IrPdNi6Si8 (Pm); DFT-PBEsol; average of the 10 shortest interatomic distances from the Pd site 2.562 angstrom
Pd8GeSi7 (Pm, No. 6); DFT-PBE; average of the 10 shortest interatomic distances from the Pd site 2.698 angstrom
Pd4GeSi3 (Pm, No. 6); DFT-PBE; average of the 10 shortest interatomic distances from the Pd site 2.706 angstrom
PtPd3Ge4 (Pm); DFT-PBEsol; average of the 10 shortest interatomic distances from the Pd site 2.723 angstrom
Pd2GeSi (P21/m); DFT-PBEsol; average of the 10 shortest interatomic distances from the Pd site 2.691 angstrom
Pd2Ni2GeSi3 (Pm); DFT-PBE; average of the 10 shortest interatomic distances from the Pd site 2.669 angstrom
IrPdNi2Si4 (Pm, No. 6); DFT-PBEsol; average of the 10 shortest interatomic distances from the Pd site 2.612 angstrom
Pd4GeSi (C2/m, No. 12); DFT-PBEsol; average of the 10 shortest interatomic distances from the Pd site 2.709 angstrom